Computed values

Calculations on TiF4(ads) → TiF3(ads) + F(ads) on TiSi2(111) (C54 phase, Si termination, I precoverage 5.9 nm⁻²) (1.36 nm² surface supercell) with r²SCAN+rVV10//rev-vdW-DF2 (remark: the same calculation in rev-vdW-DF2 missed its lab check on clean surfaces' barriers; the layer has a lower arrangement that the search missed; the surface itself rearranges; a lower path, on which other bonds change too, may exist; DFT didn't follow the whole path) yield an activation barrier from the adsorbed reactant of 1.67 eV, an energy of the transition state relative to the gas-phase reactant of 1.37 eV and an energy of the transition state less that on the clean surface, both relative to the gas of 1.49 eV. Calculations on the reactant complex of the gas-phase protolysis Cu(iPr-amd) + (CH3)3CNH2 → Cu((CH3)3CNH) + HiPr-amd (singlet; HiPr-amd: N,N'-diisopropylacetamidine, iPr-amd: N,N'-diisopropylacetamidinate) with ωB97X-D3(BJ) yield a H-N distance (bond that the reaction forms) of 4.27 Å and a H-N Mayer bond order (bond that the reaction forms) of 0.00. Calculations on CH3CH(CH3)OH* dissociation to CH3CH(CH3)O* + H* on I/Mo(110) with 5.3 I atoms/nm² (1.12 nm² surface supercell) with r²SCAN+rVV10//rev-vdW-DF2 (remark: the same calculation in rev-vdW-DF2 missed its lab check on clean surfaces' barriers; any barrier to entering the layer is left out) yield an energy of the transition state relative to the gas-phase reactant of -0.39 eV. With rev-vdW-DF2, we obtain for SiHCl3 adsorbed on Si-terminated IrSi(011) (axes b < a < c) precovered with 3.8 PF3 per nm² (1.57 nm² cell) a longest Cl-Si bond length within the adsorbate of 2.05 Å and a Si-H bond length within the adsorbate of 1.48 Å.